Calculated properties

Crystal & Symmetry & Theory & Remark & Enthalpy of formation [eV per atom] \\
\hline
tetragonal PtAgCu$_6$ & P4/mmm, tetragonal & r²SCAN & - & -0.04 \\
orthorhombic Y$_3$TaO$_7$ & Cmcm, orthorhombic & BEEF-vdW & - & -3.50 \\
cubic Zr$_6$AuAg & Pm$\bar{3}$, cubic & GGA-PBEsol & - & -0.23 \\
tetragonal HfZr$_3$Cu$_2$ & P4mm, tetragonal & BEEF-vdW & - & -0.15 \\
cubic Pt$_7$Au & Fm$\bar{3}$m, cubic & TM & - & 0.03 \\
tetragonal In$_4$AlAs$_5$ & I$\bar{4}$m2, tetragonal & PET-OMAD-S (machine-learned potential) & - & -0.24 \\
rhombohedral CdHg$_4$Zn$_3$S$_8$ & R3m, rhombohedral & r²SCAN & - & -0.56 \\
tetragonal TaNb$_3$CN$_3$ & P4mm, tetragonal & GGA-PBEsol & - & -1.03 \\
NbSiC2 & R3m & r2SCAN-L & doubtful: it includes the strain energy of another functional's geometry & 0.05 \\
Ti2PtCuIn2 & P-6m2 & r²SCAN & - & -0.39 \\
cubic Ti$_2$WRu & Fm$\bar{3}$m, cubic & r²SCAN & - & -0.29 \\
monoclinic CaMgIn$_4$O$_8$ & Pm, monoclinic & SevenNet-0+D3(BJ) (machine-learned potential) & doubtful: it relaxed to a cell whose proportions differ from the given one's by over 8% & -1.91 \\
tetragonal Ba$_2$AuTlO$_4$ & P4/mmm, tetragonal & GGA-PBEsol & - & -1.61 \\
monoclinic Na$_2$LaBiS$_4$ & P2/m, monoclinic & HSE06 & - & -1.40 \\
monoclinic In$_2$Ge$_2$ScGaTe$_6$ & C2, monoclinic & r²SCAN & - & -0.41 \\
rhombohedral CdBiSbTe & R3m, rhombohedral & LDA & - & -0.02 \\